Formula, Symmetry, Case, Functional, Remark, Result
low-cristobalite SiO2 (101) facet terminated by single silanols at 4.9/nm², -, "C atom (bonded to H, 2 C and Ga; one of 3 alike) of intact adsorbed Ga(iPr)3, surface concentration Γ = 0.61 nm⁻²", r2SCAN on r2SCAN+rVV10 geometries, -, initial-state Bader charge of C (no core hole) -0.28 e; q_Bader(C) with the core hole (hole charge included) -1.09 e; gain in QTAIM electron population of the adsorbate due to the core hole (exaggerates the charge transfer) 0.06; max–min spread in initial-state C 1s chemical shifts among like atoms 0.35 eV
zincblende boron nitride, -, "V_N–Mg_B center, charge -1, spin 1/2, about Cs symmetry, nucleus: B with 4 N at 1.56 Å, 2.46 Å from the atom with the most spin", DFT-HSE06, in a test radical the isotropic part was over 25% off the all-electron value, a_iso(¹¹B) 13.3 MHz; ¹¹B anisotropic hyperfine constant b (A∥ = a + 2b) 1.30 MHz
near-interface oxygen vacancy in a-Al2O3/a-SiO2, -, "z = 5.2 Å into amorphous Al2O3, with z = 0 at interface 1", TASK, one site in one model; a metastable level in HSE06; the same calculation in HSE06 missed its lab check, 0/-1 trap level above the valence band edge of amorphous Al2O3 4.76 eV; -1/-2 trap level above the valence band edge of amorphous Al2O3 4.41 eV
reaction InF3(g) + SiHCl3(g) → In(SiCl3)F2(g) + HF(g), -, -, ωB97M-V//ωB97X-D3(BJ), not checked against measurements, enthalpic barrier at 298 K from infinitely separated reactants along the singlet reaction path 85.2 kJ/mol
WO2Cl2 adsorbed on Si-terminated tetragonal WSi2(112) precovered with 4.8 CH3 per nm², -, 1.24 nm² cell, rev-vdW-DF2, "the surface itself rearranges; the layer rearranges into a higher form than its reference, and a lower one may exist", net Bader charge of the adsorbate -2.00 e; work function shift upon adsorption 0.49 eV; top harmonic vibrational frequency of the adsorbed species 623 cm⁻¹
hydroxylated (001) surface of monoclinic ZrO2 with 7.5 bridging OH groups per nm², -, "C atom (in CH3AlCl; bonded to 3 H and Al) of the adsorbed product of the step O-H* + AlMe2Cl → O-AlMeCl* + CH4, surface concentration Γ = 0.93 nm⁻²", r2SCAN ΔSCF on r2SCAN+rVV10 geometries, not checked against measurements; the product may have lower forms, C 1s core-electron binding energy shift (ΔCEBE) relative to C attached to 3 H and Al in an isolated (CH3)2AlCl molecule -1.96 eV; ground-state (initial-state) contribution to the C 1s CLS relative to C bonded to 3 H and Al in gas-phase AlMe2Cl -0.96 eV; ΔEFS for C 1s relative to C bonded to 3 H and Al in gaseous AlMe2Cl -1.00 eV
near-interface oxygen vacancy in a-ZrO2/a-Al2O3, -, "z = 5.4 Å into amorphous ZrO2, with z = 0 at interface 1", TASK, one site in one model; a metastable level in HSE06; the glass itself may hold the carrier; a lower structure may be missing; the same calculation in HSE06 missed its lab check, +2/+1 trap level above the valence band edge of amorphous ZrO2 3.69 eV
clean In0.5Ga0.5As(110) surface, -, "surface In atom (bonded to 2 As, and to 2 O of the adsorbate; 0.7 Å below the adsorbate-free surface's top heavy atom) beside intact adsorbed RuO4, surface concentration Γ = 0.69 nm⁻²", HSE06 ΔSCF on r2SCAN+rVV10 geometries, "its lab check passed, but had no case like this; the alloy is an ordered stand-in; its calibration, in a metal, may not carry over; a bond of the surface opens", "In 3d5/2 BE (vs. E_vac of the adsorbate-free surface, one-point calibration to experiment) 449.47 eV"
amorphous In-Ga-Zn-O (In:Ga:Zn = 1:3:6), -, "Ga atom (neighbours O at 1.80, 1.81, 1.85 and 1.86 Å; nearest metal Zn at 2.97 Å; 2.17 Å from the defect) at interstitial H (charge +1; as a hydroxyl; nearest metals Ga at 2.2 Å, Zn at 2.3 Å, Zn at 2.3 Å, Zn at 2.7 Å and Zn at 2.8 Å)", HSE06 ΔSCF on r2SCAN geometries, "not checked against measurements; a learned potential made the glass; includes a lasting rearrangement of the glass; without the cell's charged background, about 0.2 eV higher per unit of positive charge", core-electron binding energy shift ΔCEBE of Ga 2p from the Ga mean in the defect-free film 0.08 eV
"Si(100)-(2×1), with one H on each dimer atom", -, "etch step (*Si)2(*SiH)Si• + SF4(g) → (*Si)2(*SiH)SiF + SF3(g) (the dangling bond taking F from SF4), 1.18 nm² cell", r2SCAN+rVV10, -, Si-F distance at the transition state (a bond that the reaction forms) 2.23 Å; fluorine–sulfur separation in the transition state for the bond that breaks 1.86 Å; lower bound for the imaginary wavenumber at the transition state 290 cm⁻¹
Ru impurity at the coincidence-matched Rh(111)/Ta(110) (bcc) heterointerface, -, "solute on the most open Rh site, 0.75 nm² per solute atom, 6:5 surface-cell match, 19.5° rotation, Ta strain -0.4% and -2.4%", DFT-r2SCAN, "not checked against measurements; an idealized interface, with no sites tried inside the Ta", impurity segregation energy with respect to the substitutional position in bulk Rh (negative = attractive) 0.23 eV
Ni2Al3, P-3m1, "sodium diffusing by the vacancy mechanism, Ni-site species + V_Ni pair, chemical-potential range cut off by elemental precipitation or spontaneous vacancies, stability against other compounds not imposed", DFT-r2SCAN, this method missed its lab check; an upper bound; diffusion in real samples may be far faster, diffusion activation energy at the equilibrium vacancy concentration under Ni-rich conditions 3.48 eV; diffusion activation energy at the equilibrium vacancy concentration under Al-rich conditions 1.88 eV
reaction Mo(C6H6)(CO)3* + O* → Mo(cyclo[CCHCHCHCHCH])(CO)3* + OH* on Mo(110), -, -, harmonic transition-state theory on RPBE//rev-vdW-DF2, "an adsorbate's ring lies on the surface, and has nearly left its metal", "log10 kb (s⁻¹ per site, unit coverages) at 300 °C 0.2"
"short-circuited Cr/PbZr0.5Ti0.5O3/Cr heterostructure (tetragonal P4mm film, all layers (001)-oriented)", -, "17 cation planes thick, ending in (Zr,Ti)O2, ordered alloy, bcc Cr strained to fit the film, abrupt single-domain model, at the interface that the polarization points toward", r2SCAN+rVV10, not checked against measurements, d(outermost film cations–first electrode plane) 1.78 Å; Δz_buckling (first electrode layer) 0.00 Å; total Bader charge in the interface-side half of the electrode slab 1.35 e/nm²; ⟨q_Bader⟩ of the film's outermost O atoms -1.30 e; maximum protrusion of film oxygen beyond the film's outermost cations -0.22 Å
5-fold site on the FeF3(01-12) surface, -, "reaction Fe* + F* + Hacac(g) → Fe(acac)* + HF(g) at a top Fe atom (originally bonded to 5 F), 1.33 nm² supercell", r2SCAN+rVV10, not checked against measurements, ΔE_uptake of the ligand -1.06 eV
β-ZrF4 (-111) facet, -, "ligand transfer F* + Zn(C2H5)2 → C2H5* + ZnF(C2H5), which hands C2H5 to a top Zr atom (originally bonded to 6 F), 1.80 nm² supercell", rev-vdW-DF2//r2SCAN+rVV10, not checked against measurements; the product has a lower form, "E_rxn, isolated reactants to isolated products 1.79 eV; energy to desorb the gaseous product 1.76 eV"